Computed values

a substrate-free Hf$_{0.5}$Zr$_{0.5}$O$_{2}$ film 8 cation layers thick, cut parallel to the (011) plane of the monoclinic P21/c crystal (alternating Hf and Zr planes, bare surfaces) was studied in r²SCAN+rVV10 (remark: not checked against measurements), where its mean interplanar spacing of cation planes 1 and 2 over both film surfaces, indexed from each surface inwards equals 1.269 angstrom, its mean interplanar spacing of cation planes 2 and 3 over both film surfaces, indexed from each surface inwards equals 2.273 angstrom, its mean interplanar spacing of cation planes 3 and 4 over both film surfaces, indexed from each surface inwards equals 1.484 angstrom and its mean interplanar spacing of cation planes 4 and 5 over both film surfaces, indexed from each surface inwards equals 2.180 angstrom.